Simulation summary

At the r2SCAN+rVV10 level, monoclinic TiSnO4 (P2_1/c) shows a net spin moment of 0.00 μ_B/atom.
According to r2SCAN+U, Cu2NiV2O8 (C2/m) has a net spin moment of 0.00 μ_B/atom.
At the r²SCAN level, orthorhombic copper pyrovanadate (Fdd2) shows a net spin moment of 0.00 μ_B/atom.
According to r2SCAN+rVV10, monoclinic molybdenum trisulfide (C2) has a net spin moment of 0.00 μ_B/atom.
According to r2SCAN+rVV10, rhombohedral AlZrMoS5 (R-3m) (remark: the magnetic order is undecided) has a net spin moment of 0.02 μ_B/atom.
At the r²SCAN level, tetragonal Ba2Sr2MnFeTaWO12 (P-4) shows a net spin moment of 0.00 μ_B/atom.
According to r²SCAN, orthorhombic NiCoMnO5(OH) (Pmn2_1) has a net spin moment of 0.00 μ_B/atom.
According to r²SCAN, Ti3MnC2 (P63/mmc) has a net spin moment of 0.00 μ_B/atom.
According to r²SCAN, orthorhombic KFeSe2 (Cmc2_1) has a net spin moment of 0.00 μ_B/atom.
At the r²SCAN level, orthorhombic AgAl2O4 (Pnnm) shows a net spin moment of 0.00 μ_B/atom.
At the r2SCAN+U level, monoclinic Fe3TiO5F3 (Pm) shows a net spin moment of 0.42 μ_B/atom.
At the r²SCAN level, rhombohedral Co7Pd2S8 (R3m) shows a net spin moment of 0.01 μ_B/atom.